Al2BP2As (P3m1), Si substituting for Al (site 4 of 4), 1 in 16 by r2SCAN meta-GGA => a-axis length 3.703 Å, unit-cell edge length c 18.45 Å, average nearest-neighbor distance at the 4-coordinate dopant site 2.306 Å, relative change in volume per atom -0.597 %
Zr3Nb3Au2 (#155) by revTPSS => electronic DOS in a window of about ±0.4 eV centered on the Fermi energy 0.788 states/eV per atom